Computed values

Calculations on SbCl5 in P63/mmc (under 1.5 GPa pressure) with HSE06+D3 yield a relative change in volume ΔV/V_0 of -13.23 %.

Calculations on Sr6AgIn in I4/mmm (-0.75% uniaxial strain along [110]) with DFT-PBEsol yield a density of states N(E) averaged over approximately E_F ± 0.2 eV of 0.949 states/eV per atom, an E(ε) − E(0) of 0.242 meV atom⁻¹ and a σ_uniaxial (tensile > 0) of -0.187 GPa.

With DFT (r2SCAN), we obtain for WLaO4 in C2/c a V/N of 13.6 Å³/atom.

With LAK, we obtain for NbWO4 in Cmmm (remark: doubtful: it includes the strain energy of another functional's geometry) a formation energy of -2.41 eV per atom.

Calculations on BiCaTe2Br in C2/m with MACE-MPA-0 (machine-learned potential) (remark: without LO-TO splitting) yield a highest phonon wavenumber at q = 0 (without LO–TO splitting) of 208 cm-1.

With r2SCAN+rVV10, we obtain for Sn3Pt2 in P63/mmc a density of states N(E) averaged over approximately E_F ± 0.2 eV of 0.307 states/eV per atom.

With hybrid DFT (HSE06), we obtain for Al4LaCa in F-43m a formation energy of -0.43 eV per atom.

Calculations on Cu2Ge in Fm-3m with WC yield a density of states N(E) averaged over approximately E_F ± 0.2 eV of 0.372 states/eV per atom and an average electron speed at the Fermi level of 10.61 10⁵ m/s.